Simulation summary

CsCl-type MgSc
functional: CHGNet 0.3.0 (machine-learned potential)
cell volume per atom: 22.9 Å^3/atom

ScLuO3 (P3m1), at 10 GPa
functional: DFT (PBE)
cell volume per atom: 11.7 Å^3/atom